Calculated properties

trigonal gallium aluminum phosphide (Ga5AlP6) [No. 156], under biaxial strain of +0.5% in the (0001) plane | DFT-PBE | atomic volume 21.0 Å^3/atom
GaAl3N4 [P3m1], -1.5% biaxial strain in the (0001) plane | PET-MAD-S 1.6 (machine-learned potential) | strain energy per atom 6.860 meV per atom | half-trace of the in-plane stress tensor (compression negative) -7.055 GPa
monoclinic tungsten molybdenum rhenium telluride (W2MoReTe8) [No. 6], uniaxially strained by +1.6% along [100] | PBE+D3(BJ) | density of states N(E) averaged over approximately EF ± 0.4 eV 0.372 states/eV per atom | strain energy per atom 2.699 meV per atom | stress along the uniaxial loading direction (positive for tension) 2.256 GPa
orthorhombic intermetallic HfTi2Ni3Sn3 [No. 44], uniaxially strained by +1.6% along [001] | DFT-PBE | calculated smallest direct gap 0.592 eV
tetragonal nickel indium arsenide (Ni6InAs) [No. 123], ε_biax = +2.4% in the (100) plane, all other strains zero | DFT-PBE | strain energy per atom 14.30 meV per atom | half-trace of the in-plane stress tensor (compression negative) 7.569 GPa
cubic barium ruthenium tantalum oxide (Ba2RuTaO6) [No. 225] | vdW-DF-C09 | magnetization M 0.09 Bohr magnetons per atom
monoclinic ordered CoGe0.5Si0.5 [No. 4], shear strain of +1.5% between the [010] and [001] directions | DFT (LDA) | strain energy per atom 0.883 meV per atom | τ_shear 1.732 GPa
monoclinic ordered CaW0.5Mo0.5O4 [No. 5] | DFT-PBE | formation energy -2.57 eV atom⁻¹
trigonal Pb3Se2Te [No. 164], ε_biax = +1.5% in the (0001) plane, all other strains zero | DFT-r2SCAN | strain energy per atom 4.539 meV per atom | half-trace of the in-plane stress tensor (compression negative) 1.567 GPa
monoclinic tungsten titanium zirconium nitride (WTi2ZrN4) [No. 10] | DFT-PBEsol | density of states N(E) averaged over approximately EF ± 0.2 eV 0.418 states/eV per atom
cubic titanium oxide (TiO2) [No. 225], in the unit cell of HfO2 | DFT-PBEsol | directional harmonic mean hole mass ⟨1/mh*⟩⁻¹ 0.566 m_e [experimental value: unstrained TiO2 (anatase, I41/amd): hole mass 0.8 m_e]
rhombohedral ordered In0.25Sc0.25Al0.5N [No. 166] | PET-OMat-S (machine-learned potential) | formation energy -0.95 eV atom⁻¹